Calculated properties

Q: What does PBEsol give for Ti2Ru2IrRhAl2 in I4mm?
A: The density of states within about 0.4 eV of the Fermi energy is 0.305 states/eV per atom, the G_Hill is 113.3 GPa, the VRH-averaged elastic modulus E is 292.2 GPa, the highest Γ-point phonon frequency of the simulation cell is 403.7 1/cm, the ΔH_mix relative to TiRuRhAl (P4mm) and TiRuIrAl (P4mm) is -4.231 meV atom⁻¹ and the polycrystalline Poisson's ratio ν (Hill average) is 0.289.

Q: What does revPBE+D3(BJ) give for the (10-10) surface of wurtzite GaN in P63mc (11.0 Å film)?
A: The computed minimum direct band gap is 1.816 eV.
Experiment gives bulk GaN (2H, P63mc) a band gap of 3.39 eV (300 K).

Task: estimate the PBEsol result for the (100) surface of PdNiGeSi in Pmn21 (10.0 Å film) (remark: doubtful: it includes the strain energy of another functional's geometry).
Answer: surface energy per unit area 1.49 J/m²

Task: estimate the PBE result for a two-dimensional crystal of HfSSe in P3m1 (5-layer) (remark: doubtful).
Answer: ionization energy 5.99 eV

Q: What does PBE give for the (001) surface of MgO in Pm-3n (9.4 Å film)?
A: The surface energy per unit area is 2.18 J/m².
Experimentally, MgO (Fm-3m) has a surface energy of 1.2 J/m² ((001) face, extrapolated to 0 K, cleavage or contact angle).

Task: estimate the PBEsol result for the (0001) surface of SnO2 in P3221 (12.5 Å film).
Answer: computed minimum direct band gap 1.553 eV
In the lab, bulk SnO2 (P42/mnm) shows a band gap of 3.5 eV (approximate).

Task: estimate the r²SCAN+rVV10 result for a two-dimensional crystal of molybdenum disulfide (MoS2).
Answer: ionization energy 6.14 eV

Task: estimate the PBEsol result for BiSbSe3 in Pnma.
Answer: computed minimum direct band gap 0.835 eV

Q: What does PBEsol give for a (100) slab of VNbO4 in I-4m2 (5.8-Å-thick slab)?
A: The surface energy per unit area is 0.81 J/m².

Q: What does PBE give for a (11-20) slab of In3PAs2 in P3m1 (6.5-Å-thick slab)?
A: The average distance from each atom to its closest neighbor is 2.612 Å, the slab thickness between the outermost nuclei is 4.896 Å and the closest atom–atom distance is 2.541 Å.

Task: estimate the SevenNet-0 (machine-learned potential) result for a (010) slab of PbSn3O8 in Cmmm (3.4-Å-thick slab).
Answer: surface energy per unit area 0.99 J/m²

Task: estimate the HSE06 result for Al2CS in R3m.
Answer: computed band gap Eg 1.65 eV

Task: estimate the r2SCAN result for Cd substituting for Ga in CuAu-I ordered InGaAs2 in P-4m2 (1 in 8).
Answer: a 4.173 Å, c-axis lattice parameter 5.932 Å, mean distance between the dopant and its 4 nearest neighbours 2.628 Å and relative variation of the volume per atom 1.195 %

Q: What does PBEsol+U give for a (001) slab of titanium dioxide(B) (12.4-Å-thick slab) (remark: doubtful: it includes the strain energy of another functional's geometry)?
A: The surface energy per unit area is 0.60 J/m².
Measurements on TiO2 (rutile, P42/mnm) find a mean surface energy of 2.2 J/m² (anhydrous surface).

Task: estimate the vdW-DF-C09 result for a (11-20) slab of ordered Hf0.5Zr0.5N in P-6m2 (9.4-Å-thick slab) (remark: doubtful: it includes the strain energy of another functional's geometry).
Answer: surface energy per unit area 3.20 J/m²

Q: What does r2SCAN give for C substituting for N (site 3 of 3) in TaNb4N5 in P-6m2 (5% C)?
A: The density of states within about 0.4 eV of the Fermi energy is 0.199 states/eV per atom.

Q: What does PBEsol give for Zn substituting for Li in tetragonal lithium indium oxide (1 of 8 replaced)?
A: The substitutional energy is 2.47 eV.

Task: estimate the PBEsol result for a (100) slab of TiMoGeSi3 in C2 (8.3-Å-thick slab).
Answer: electron work function 4.44 eV

Q: What does WC give for the (11-20) surface of Ca2N in R-3m (3.6 Å film) (remark: doubtful: it includes the strain energy of another functional's geometry)?
A: The surface energy per unit area is 0.67 J/m².

Task: estimate the PBE result for a neutral Pb vacancy in rocksalt lead selenide in Fm-3m (supercell size: 32 atoms) (remark: doubtful).
Answer: net magnetic moment of the simulation cell (spin only) 0.321 μB and largest on-site spin moment 0.015 μB

Task: estimate the PBE+D3(BJ) result for a neutral Se-on-S antisite defect in TaMoS2Se2 in P-6m2 (supercell size: 24 atoms) (remark: doubtful).
Answer: density of states within about 0.4 eV of the Fermi energy 0.365 states/eV per atom

Task: estimate the PET-OMat-S (machine-learned potential) result for a neutral C vacancy in HfWC in P3m1 (27-atom cell, μi = μi(pure element)).
Answer: E_f 2.54 eV

Task: estimate the LDA result for a neutral Zn vacancy (site 4 of 6) in Zn6S5Se in P1 (supercell size: 24 atoms) (remark: doubtful).
Answer: net magnetic moment of the simulation cell (spin only) 0.440 μB and largest on-site spin moment 0.090 μB

Q: What does PBE give for a (010) slab of PdAuSn8 in C222 (5.8-Å-thick slab) (remark: doubtful: it includes the strain energy of another functional's geometry)?
A: The surface energy per unit area is 0.32 J/m².